Simulation summary

Compound & Space group & Case & Theory & Result \\
\hline
Li5Cl3Br2 (11-20) surface & R-3m, #166 & thickness t = 7.2 Å & DFT-PBE & theoretical smallest direct gap 4.777 eV \\
C15 TiCo2 & - & substitutional Ni on the Co site, substitution level 1/16 & DFT-PBEsol & density of states within about 0.4 eV of the Fermi level 1.385 states/eV per atom \\
titanium niobium aluminum carbide TiNbAlC & P-6m2, #187 & (11-20) surface, thickness t = 7.6 Å & DFT-PBEsol & density of states within about 0.2 eV of the Fermi level 0.590 states/eV per atom \\
titanium platinum silicide TiPtSi & Pnma, #62 & (010) surface, thickness t = 5.7 Å & optB88-vdW & work function 4.49 eV \\